Computed values

With r2SCAN+rVV10, we obtain for the (0 0 1) surface of MgRuGe (space group No. 129) a work function of 3.17 eV.
With r2SCAN+rVV10, we obtain for the (1 1 2) surface of Nd2ZnSb4 (space group No. 115) a work function of 4.39 eV.
Calculations on the (0 4 1) surface of YSc2Mg2 (space group No. 63) with DFT-PBEsol yield a work function of 3.25 eV.
Calculations on the (0 0 1) surface of Zr3AsTe3 (space group No. 11) with DFT-r2SCAN yield a work function of 4.40 eV.
Calculations on the (1 0 0) surface of Ti2Te (space group No. 62) with DFT-PBEsol yield a work function of 3.97 eV.
Calculations on the (2 1 1) surface of V2TcRu (space group No. 225) with DFT-r2SCAN yield a work function of 4.10 eV.
Calculations on the (1 0 1) surface of PdBe3 (space group No. 139) with DFT-r2SCAN yield a work function of 4.55 eV.
With DFT-r2SCAN, we obtain for the (1 0 1) surface of Ti3Se4 (space group No. 12) a work function of 4.39 eV.
With DFT-r2SCAN, we obtain for the (100) surface of Ni4CuZn3 (space group I4/mmm) (no spin) a work function of 4.04 eV.
Calculations on the (1 0 0) surface of half-Heusler ZrRuSb with DFT-r2SCAN yield a work function of 3.60 eV.
Calculations on the (10-12) surface of Hf2TlC MAX phase with DFT-r2SCAN yield a work function of 3.53 eV.
With DFT-r2SCAN, we obtain for the (0 1 0) surface of Sc2ZrCo (space group No. 62) (no spin) a work function of 2.95 eV.
Calculations on the (0001) surface of FeCoSi (space group No. 164) with DFT-r2SCAN yield a work function of 4.23 eV.
Calculations on the (10-14) surface of ZrTaC2 (space group No. 166) with DFT-r2SCAN yield a work function of 3.44 eV.
With DFT-r2SCAN, we obtain for the (103) surface of HfW2 (space group I4/mmm) a work function of 4.78 eV.
Calculations on the (2 1 0) surface of Ti2Ga2Al (space group No. 83) with r2SCAN+rVV10 yield a work function of 4.40 eV.
Calculations on the (3 1 0) surface of TbCu4Al8 (space group No. 139) with DFT-r2SCAN yield a work function of 4.24 eV.
With DFT-r2SCAN, we obtain for the (0 0 1) surface of Ta2NiAs (space group No. 11) (no spin) a work function of 3.52 eV.
With DFT-r2SCAN, we obtain for the (0 1 1) surface of CeTmRu (space group No. 62) a work function of 2.61 eV.
Calculations on the (0 0 1) surface of NbCoB2 (space group No. 62) (no spin) with DFT-PBEsol yield a work function of 4.75 eV.
With DFT-PBEsol, we obtain for the (1 0 4) surface of Sc4Mg3Cu (space group No. 123) a work function of 3.75 eV.
Calculations on the (01-11) surface of Cr5Si (space group No. 164) with DFT-r2SCAN yield a work function of 3.87 eV.
With DFT-r2SCAN, we obtain for the (1 1 1) surface of GdCd2Sn (space group No. 123) a work function of 3.76 eV.
Calculations on the (0 1 3) surface of MoPt2 (space group No. 71) with RPBE yield a work function of 4.87 eV.
Calculations on the (2 2 1) surface of Ti3Ge2 (space group No. 127) with DFT-r2SCAN yield a work function of 4.21 eV.
Calculations on the (1 1 2) surface of MgIrGe (space group No. 62) with DFT-r2SCAN yield a work function of 4.35 eV.
With RPBE, we obtain for the (1 0 1) surface of InSn2Bi (space group No. 59) a work function of 3.76 eV.
Calculations on the (001) surface of Pr2Pt3 (space group Cmce) with DFT-r2SCAN yield a work function of 2.80 eV.
Calculations on the (1 1 0) surface of Ni2PtGa (space group No. 123) with DFT-r2SCAN yield a work function of 4.51 eV.
Calculations on the (2 3 0) surface of CsKSnBi (space group No. 57) with r2SCAN+rVV10 yield a work function of 1.88 eV.
With DFT-r2SCAN, we obtain for the (1 1 -1) surface of TaVC (space group No. 11) a work function of 4.48 eV.
Calculations on the (10-11) surface of PrAl2Si2 (space group No. 164) with DFT-r2SCAN yield a work function of 3.47 eV.